First-principles data

Crystal & Space group & Case & Theory & Remark & Result \\
\hline
Ir(111), with a quarter layer of O in fcc hollows (2×2) & - & Cl atom (bonded to Ir of the surface) of reacted SiH2Cl2 (split into ClHSi (on Ir and O), OH (with O from the slab, with no bond to the surface) and Cl (on Ir)), coverage 0.98 per nm² & r2SCAN+rVV10 & other products may be lower & distance from adsorbate Cl to the bonded surface Ir atom 2.34 Å; height relative to the topmost heavy atom of the surface before adsorption 1.2 Å \\
bare Au(100) & - & 1.34 nm² cell & r2SCAN+rVV10 & - & electron work function 5.12 eV \\
hydroxylated monoclinic ZrO$_2$($\bar{1}$11) surface (4.5 bridging OH/nm²) & - & C atom (in C4H10O3P; bonded to 2 H, C and P) of reacted BuPO3H2 (split into C4H10O3P (on Zr) and H (on O)), adsorbed at a surface density of 0.75 × 10¹⁴ per cm² & r2SCAN ΔSCF on r2SCAN+rVV10 geometries & not checked against measurements; other products may be lower & core-level C 1s binding-energy shift (relative to C bonded to 2 H, C and P in gaseous BuPO3H2) -1.01 eV; initial-state part of the C 1s shift (relative to C bonded to 2 H, C and P in gaseous BuPO3H2) 0.01 eV; final-state (screening) part of the C 1s shift (relative to C bonded to 2 H, C and P in gaseous BuPO3H2) -1.02 eV \\
single W atom on freestanding 1H-MoTe$_2$ monolayer with an Te divacancy formed by removing the top and bottom Te atoms of one column & - & - & HSE06+rVV10 on r2SCAN+rVV10 geometries & the same calculation in r2SCAN+rVV10 missed its lab check & E$_b$ at the lowest-energy site, relative to the free atom (positive = bound) 6.35 eV; energy relative to an adatom on the pristine sheet at its deepest site -4.65 eV \\
PtZrSi & Pnma & geometry optimized at the r²SCAN level, axis convention b < a < c & r2SCAN + SOC + Boltzmann transport with a constant relaxation time & the same calculation in r2SCAN missed its lab check on Hall coefficients for a constant mean free path; its Fermi surface is small, so slight doping could change this greatly; the mean Hall coefficient's sign depends on the scattering that is assumed & initial slope dρ_H/dB of the ordinary Hall resistivity for B ∥ a at 295 K (negative if electron-like) -195 ×10⁻¹⁰ m³/C; ordinary R$_H$ (B ∥ b, B → 0, 295 K) 48.9 ×10⁻¹⁰ m³/C; weak-field ordinary Hall constant at 295 K for a c-axis field (positive if hole-like) 46.4 ×10⁻¹⁰ m³/C; directional mean of the ordinary Hall coefficient for ω$_{cτ}$ ≪ 1 at 295 K (R$_H$ < 0 for electrons) -33.2 ×10⁻¹⁰ m³/C \\
cubic boron nitride & - & zinc substituting for boron, q = +1, S = 2/2, without phonon–carrier scattering, n$_{def}$ = 1×10²⁰ cm⁻³ & PBEsol (partly with r2SCAN force constants) + T-matrix and Boltzmann transport & the same calculation in r2SCAN missed its lab check on dopants that give free carriers; the defect's scattering is probably a little low; leaves out scattering by the defect's spin or reorientation; rough, as its spin state depends on the k-points & lattice thermal conductivity at 300 K with defect scattering from force-constant changes only 384 W/m·K \\
α-quartz SiO2(0001) with 9.7 geminal silanols per nm² & - & etch step (*O)2SiF2 + HCl(g) + NH3(g) → (*O)SiClF2 + *OH + NH3(g) (HCl breaking the Si-O back bond, with NH3 as the proton's relay), 1.44 nm² cell & r2SCAN+rVV10 & the saddle covers only a later part of the step & dipole change Δμ per cell along the outward surface normal (TS minus starting surface) 0.21 e Å \\
an isolated pair of neutral Rh and I atoms & - & lowest electronic state found, relative to the separate atoms & scalar-relativistic Hartree-Fock & not checked against measurements & interatomic potential energy U(r) at r = 0.35 Å 8983.7 eV; interatomic potential energy U(r) at r = 0.4 Å 6213.5 eV; interatomic potential energy U(r) at r = 0.45 Å 4500.0 eV; interatomic potential energy U(r) at r = 0.5 Å 3353.4 eV; interatomic potential energy U(r) at r = 0.6 Å 1916.4 eV; interatomic potential energy U(r) at r = 0.7 Å 1109.3 eV \\
reaction Ni(tmeda)Cl* → Ni(tmeda)* + Cl* on Si-terminated NiSi2(111) & - & tmeda: tetramethylethylenediamine & r2SCAN+rVV10//rev-vdW-DF2 & this method puts whole depositions too far uphill & ΔE$_{rxn}$ (species adsorbed separately) -0.55 eV \\
the reaction SiH2F2* → SiHF2* + H* on Co/Si-terminated CoSi(100) & - & - & RPBE//rev-vdW-DF2 & not checked against measurements & ΔE$_{rxn}$ (species adsorbed separately) -0.04 eV \\
aqueous cleavage of the Si-O bond of Si((CH2)3NH2)(OH)2-OSiH3 (a cluster model of a low-k film or a silane's monolayer) by HF & - & plus 3 explicit H2O, etchant conc. 1 M, proceeding associatively & ωB97M-V/C-PCM//B3LYP-D4 & this method missed its lab check & ΔG$_{RC}$ relative to isolated reactants (T = 25 °C) -22.5 kJ mol⁻¹; Gibbs free energy change at 25 °C from the separated reactants to transition state 1 (Si-F bond-forming step) 19.3 kJ mol⁻¹; free energy of the adduct intermediate relative to the isolated reactants at 25 °C 8.3 kJ mol⁻¹; free energy of the second transition state (Si–O bond breaking) relative to the isolated reactants at 25 °C 30.3 kJ mol⁻¹; ΔG$_{PC}$ relative to isolated reactants (T = 25 °C) 2.0 kJ mol⁻¹ \\
solid W(C5Me5)(CH2SiMe3)O2 (CH2SiMe3 has SMILES C[Si](C)(C)[CH2-]) & - & molecular crystal in the Pnma structure, primitive cell containing 4 formula units & r2SCAN+rVV10//rev-vdW-DF2 & the same calculation in rev-vdW-DF2 missed its lab check on differences between like compounds & static sublimation energy without vibrational contributions 132.0 kJ mol⁻¹; latent heat of sublimation at 298 K, estimated by subtracting 2RT from the static energy 127.0 kJ mol⁻¹ \\
Cl/Si(100)-(2×1) (1 ML, one Cl per dimer atom) & - & surface Si atom (bonded to 3 Si, and to Si of the adsorbate; 1.8 Å below the adsorbate-free surface's top heavy atom) beside reacted Si2H6 (split into ClH3Si (with Cl from the slab, with no bond to the surface) and SiH3 (on Si)), adsorbed at a surface density of 0.85 × 10¹⁴ per cm² & r2SCAN on r2SCAN+rVV10 geometries & other products may be lower & Q$_{Bader}$ of Si (ground state) -0.03 e; net Bader charge of the core-ionized silicon atom, core-hole charge included -1.44 e \\
dissociation of adsorbed CH$_3$CH(CH$_2$)CH$_2$ into adsorbed CH$_3$C(CH$_2$)CH$_2$ and H on the Al/Ir-terminated IrAl(110) surface & - & - & RPBE//rev-vdW-DF2 & not checked against measurements & ΔE$_{rxn}$ (species adsorbed separately) -0.41 eV \\
diamond-cubic Ge & Fd-3m & Cu on Ge's site, charge -3, no free-carrier scattering, 1e20 defects/cm³ & r2SCAN + T-matrix and Boltzmann transport & this method missed its lab check on dopants that give free carriers; sensitive to a small gap between the defect's levels & average defect scattering rate of 0.5 THz phonons from mass contrast alone 0.00017 ns⁻¹; average defect scattering rate of 1 THz phonons from mass contrast alone 0.0030 ns⁻¹; average defect scattering rate of 1.5 THz phonons from mass contrast alone 0.021 ns⁻¹; average defect scattering rate of 2 THz phonons from mass contrast alone 0.16 ns⁻¹; average defect scattering rate of 3 THz phonons from mass contrast alone 0.58 ns⁻¹; average defect scattering rate of 4 THz phonons from mass contrast alone 0.29 ns⁻¹ \\
S substituting for Si at the coincidence interface of Si-terminated NiSi2(111) with Ti-terminated TiN(111) & - & interfacial solute density of one atom per 0.88 nm², 7:12 surface cells in coincidence at 10.9°, TiN side strained by -2.8% and -2.8% & RPBE & the same calculation in r2SCAN missed its lab check; an idealized interface, with no sites tried inside the TiN; the conductor would break within itself first & ΔW$_{sep}$ per solute atom (Rice-Wang), solute on the TiN fracture surface, negative for embrittlement -2.84 eV \\
an adlayer of NH2 on Al/Co-terminated CoAl(110) & - & 0.91 nm² cell & RPBE//rev-vdW-DF2 & not checked against measurements; the program warned about an electronic state & mean energy of formation per adsorbate from NH$_3$(g) and H$_2$(g) at 6.6 per nm² -0.01 eV \\
combined attack of HF and H$_3$O⁺ on a GeCl$_2$(OH)-OGeH$_3$ cluster representing GeO$_2$ with Ge–O bond rupture in aqueous medium & - & reactants plus 3 explicit H2O, preformed etchant complex conc. 1 M, associative mechanism & ωB97M-V/SMD//B3LYP-D4 & this method missed its lab check & activation free energy at 25 °C (largest rise from the reactants or any earlier minimum) 39.9 kJ mol⁻¹; base-10 logarithm of the per-bond Eyring rate in s⁻¹ at 25 °C and a pre-associated etchant concentration of 1 mol L⁻¹ 5.8 \\
alpha-GeTe & R3m & interstitial Zn & DFT-HSE06 & - & nearest-neighbour Zn–Ge distance, charge state +2 2.50 Å; nearest-neighbour Zn–Ge distance, charge state 0 2.44 Å \\
MnP-type NiSi(101), Si termination, smooth bare surface & - & cut with its top layer 0.63 Å above the next (Si) layer, termination variant 1, primitive surface cell & LAK + Boltzmann transport & the same calculation in r2SCAN missed its lab check on pure metals & fraction of drift momentum lost in surface scattering, 1 - p (0 if specular) 0.425; direction-averaged (ρ − ρ$_{bulk}$)·d per surface of a thick film 11.45 μΩ cm nm; (ρ − ρ$_{bulk}$)·d per surface of a thick film, current parallel to [010] 8.36 μΩ cm nm; (ρ − ρ$_{bulk}$)·d per surface of a thick film, current parallel to [10$\bar{1}$] 14.52 μΩ cm nm; diffuse scattering fraction 1 - p before relaxation (0 for specular scattering) 0.420; thickness-normalised excess resistivity Δρ·d for one surface of a thick film, 100% diffuse scattering 26.93 μΩ cm nm \\
gas-phase reaction Al(CH3CH(CH2)CH3)2(dmap) → Al(CH3CH(CH2)CH3)2 + dmap & - & dmap: 1-dimethylamino-2-propoxide & a collision-limit estimate on r2SCAN-D4//PBE0-D3(BJ) with Lindemann falloff & not checked against measurements & upper bound on the rate constant as log10(k/s⁻¹), 300 °C, 100 Pa N$_2$ -26.1 \\
In-substituted GaN in the rocksalt structure (In cation-site fraction 25%) & - & zero stress, one Ga$_{36}$In$_{12}$N$_{48}$ special quasirandom structure (SQS) & r2SCAN+rVV10 & - & average Bader charge per Ga atom 1.70 e; average Bader charge per In atom 1.69 e; average Bader charge per N atom -1.70 e \\
α-gallium oxide & R$\bar{3}$c & point defect N$_{\mathrm{O}}$, under the most favourable growth conditions for the dopant, Δμ_N = -1.03 eV and Δμ_O = -3.27 eV relative to the elemental phases & r2SCAN with HSE06 band edges & an unsure finite-size correction; not checked against measurements & ΔE$_f$(q = +5) with the Fermi energy at the VBM -4.54 eV; ΔE$_f$(q = +4) with the Fermi energy at the VBM -2.99 eV \\
N-terminated rock-salt TaN(111) / MnP-type NiSi(010) junction & - & stacking from bottom to top, 10:3 coincidence cell, strain ≤ 1.7%, close-packed rows rotated by 7° from one crystal to the next & r2SCAN + Landauer transport & this method missed its lab check on sharp joins of pure metals; an idealized interface; may not be converged & specific resistance 3.30 fΩ m²; average interface reflection coefficient for electrons coming from the TaN below 86.8 %; mean electron reflection probability for incidence from the upper NiSi 59.5 %; Landauer conductance divided by cross-sectional area 0.2219 ×10¹⁵ S/m² \\